At the PBE0-D3(BJ) on r2SCAN+rVV10 geometries level, one triplet O2 molecule in amorphous SiO2 of low density (remark: not checked against measurements; the glass is a bond-switching model; the search can miss sites where the gas takes an electron or reacts) shows a binding energy at the deepest site in the host (free gas as zero, negative if bound, median across 5 cells) of -0.21 eV. At the r2SCAN on r2SCAN+rVV10 geometries level, one HF molecule in porous carbon-doped oxide (SiCOH) with a methyl-to-silicon ratio of 2:3 (Si27C18O45H54 supercell) (remark: not checked against measurements; the glass is a bond-switching model) shows a binding energy at the deepest site in the host (free gas as zero, negative if bound, median across 5 cells) of -0.43 eV.